formula	space group	case	method	remark	result
purple plague	Fm-3m, cubic	W-for-Au substitution (W_Au)	optB86b-vdW on r2SCAN geometries	not checked against measurements	dissolution energy of W with elemental bulk W and Au as reference states 3.37 eV
rhodium	Fm-3m, cubic	step edge parallel to [001] between (110) terraces, non-reconstructed (430) vicinal slab, 1 ML step height, 9.3 Å terrace width	PBEsol	-	relaxation-induced lowering of the step energy E_step per repeat unit along the edge 19 meV; number of missing neighbors within 3.20 Å per step period, in excess of those of the terraces 1; period along the step edge 3.77 angstrom; step height 1.33 angstrom